formula	case	theory	remark	result
tBuNH2 adsorbed on Si(100)-(2×1), with one OH and one H on each dimer, and every OH on the same side of the row	molecularly adsorbed at 0.85 per nm²	RPBE-D3//r2SCAN+rVV10	not checked against measurements	adsorption energy (negative if bound) -0.87 eV
Si<sub>2</sub>H<sub>6</sub> adsorbed on the bare (111) facet of Ni	molecularly adsorbed at 1.20 per nm²	r2SCAN+rVV10	this method missed its lab check; partly dissociated, with a bond stretched by over 18%; at best metastable, as a reacted form is lower in r2SCAN+rVV10	adsorption energy (negative if bound) -3.82 eV
tris(N,N'-diisopropylformamidinato)yttrium adsorbed on α-cristobalite SiO2(101) with 4.9 single silanols per nm²	molecularly adsorbed at 0.61 per nm²	RPBE-D3//r2SCAN+rVV10	the same calculation in r2SCAN+rVV10 missed its lab check	adsorption energy (negative if bound) -1.09 eV
atomic H adsorbed on hydroxylated α-Al2O3(1-102), with 4.1 terminal OH and 4.1 bridging OH per nm²	surface coverage 0.82 /nm²	RPBE-D3//r2SCAN+rVV10	not checked against measurements	adsorption energy (negative if bound) -0.70 eV; adsorption energy (against half a free H2 molecule) 1.58 eV
MoO<sub>2</sub>Br/Mo(111) adsorption system	-	r2SCAN+rVV10//rev-vdW-DF2	the same calculation in rev-vdW-DF2 missed its lab check	adsorption energy (negative if bound) -7.53 eV; formation energy (against Mo(s), HBr(g), H2O(g) and H2(g)) -5.66 eV
Cl adatom on Si/Ti-terminated Ti<sub>5</sub>Si<sub>3</sub>(0001)	-	optB88-vdW//rev-vdW-DF2	the same calculation in rev-vdW-DF2 missed its lab check; the program warned about an electronic state	adsorption energy (negative if bound) -5.05 eV; formation energy (against HCl(g) and H2(g)) -2.85 eV
HI on Ni-terminated δ-Ni<sub>2</sub>Si(100), axes b < a < c	-	r2SCAN+rVV10//rev-vdW-DF2	the same calculation in rev-vdW-DF2 missed its lab check	adsorption energy (negative if bound) -0.87 eV
HF adsorbed on Rh(111)	-	RPBE//rev-vdW-DF2	the same calculation in rev-vdW-DF2 missed its lab check	adsorption energy (negative if bound) -0.05 eV
SiMeCl3 adsorbed on Ru(0001), with a quarter layer of O in hcp hollows (2×2)	molecularly adsorbed at 0.99 per nm²	r2SCAN+rVV10	not checked against measurements; at best metastable, as a reacted form is lower in r2SCAN+rVV10	adsorption energy (negative if bound) -0.87 eV
atomic chlorine adsorbate on unpassivated TiN(100)	surface coverage 0.86 /nm²	r2SCAN+rVV10	this method missed its lab check	adsorption energy (negative if bound) -4.22 eV; adsorption energy (against half a free Cl2 molecule) -2.91 eV
InEt3 adsorbed on bare Cu(111)	molecularly adsorbed at 0.67 per nm²	vdW-DF2	the same calculation in r2SCAN+rVV10 missed its lab check; at best metastable, as a reacted form is lower in r2SCAN+rVV10	adsorption energy (negative if bound) -0.76 eV
MoCl<sub>5</sub> adsorbed on I-precovered (5.2 nm⁻²) Si-terminated Mo<sub>3</sub>Si(110)	lateral cell area: 1.35 nm²	rev-vdW-DF2	this method missed its lab check on clean surfaces; an adsorbed state may be short-lived	adsorption energy (negative if bound) -1.72 eV
GaMe3 adsorbed on hydroxylated β-Ga2O3(010), with 5.8 terminal OH and 5.8 bridging OH per nm²	molecularly adsorbed at 0.73 per nm²	rev-vdW-DF2//r2SCAN+rVV10	not checked against measurements	adsorption energy (negative if bound) -0.88 eV
NH<sub>3</sub>/m-ZrO<sub>2</sub>(-111) (clean surface)	molecularly adsorbed at 0.75 per nm²	HSE06-D3//r2SCAN+rVV10	-	adsorption energy (negative if bound) -1.30 eV
AlH3(N(CH3)3) adsorbed on Al/Ni-terminated NiAl(110) precovered with 1.8 (Cp) per nm²	lateral cell area: 1.64 nm²	RPBE//rev-vdW-DF2	the same calculation in rev-vdW-DF2 missed its lab check on clean surfaces	adsorption energy (negative if bound) -0.79 eV
EtOH adsorbed on amorphous Si3N4 with 4.3 NH2 and 4.3 NH per nm²	molecularly adsorbed at 0.86 per nm²	rev-vdW-DF2//r2SCAN+rVV10	not checked against measurements; one small patch, and a learned potential made the glass; the surface is metastable, as it has a lower form	adsorption energy (negative if bound) -0.78 eV
adsorbed SiBr<sub>3</sub>I on silicon-terminated MoSi<sub>2</sub>(10-11) (hexagonal polymorph)	-	RPBE//rev-vdW-DF2	the same calculation in rev-vdW-DF2 missed its lab check	adsorption energy (negative if bound) 0.29 eV; formation energy (against HBr(g), SiH4(g), HI(g) and H2(g)) -2.26 eV
HNEt2 adsorbed on fluorinated monoclinic HfO2(-111), with 18.3 F per nm²	molecularly adsorbed at 0.76 per nm²	r2SCAN+rVV10	not checked against measurements; the surface is metastable, as it has a lower form; a bond of the surface opens	adsorption energy (negative if bound) -1.38 eV
Hf(NMe2)4 adsorbed on Si0.5Ge0.5(100), with OH on each dimer's Si and H on its Ge, on alternate sides of the row	molecularly adsorbed at 0.82 per nm²	r2SCAN+rVV10	not checked against measurements; one random arrangement of the alloy; at best metastable, as a reacted form is lower in r2SCAN+rVV10	adsorption energy (negative if bound) -1.20 eV
nitrogen atom bound to the bare tantalum(110) surface	surface coverage 0.81 /nm²	rev-vdW-DF2	the same calculation in r2SCAN+rVV10 missed its lab check	adsorption energy (negative if bound) -8.23 eV; adsorption energy (against half a free N2 molecule) -3.07 eV
atomic Br adsorbed on Si-terminated C54-TiSi2(111) precovered with 8.8 Br per nm²	lateral cell area: 1.36 nm²	RPBE//rev-vdW-DF2	the same calculation in rev-vdW-DF2 missed its lab check on clean surfaces; the surface itself rearranges; the layer has a lower arrangement that the search missed; the search may have missed a lower arrangement of the layer; may include a further rebuilding of the surface; the layer is metastable	adsorption energy (negative if bound) -1.57 eV; change in adsorption energy from the clean surface (positive if weaker) 0.85 eV
SiH<sub>4</sub> adsorbate on hydroxylated rutile SnO<sub>2</sub>(110) with surface densities of 4.7 nm⁻² terminal OH and 4.7 nm⁻² bridging OH	molecularly adsorbed at 0.78 per nm²	RPA+rSE@PBEsol//r2SCAN+rVV10	not checked against measurements; depends on the slab's thickness	adsorption energy (negative if bound) -0.24 eV
acetylacetone (enol) adsorbed on bare β-Mo2N(001)	molecularly adsorbed at 0.69 per nm²	rev-vdW-DF2	the same calculation in r2SCAN+rVV10 missed its lab check; the surface is metastable, as it has a lower form	adsorption energy (negative if bound) -2.61 eV
C<sub>2</sub>H<sub>4</sub>/monolayer MoS<sub>2</sub>, freestanding	molecularly adsorbed at 0.72 per nm²	ωB97M-V//r2SCAN+rVV10	not checked against measurements	adsorption energy (negative if bound) -0.23 eV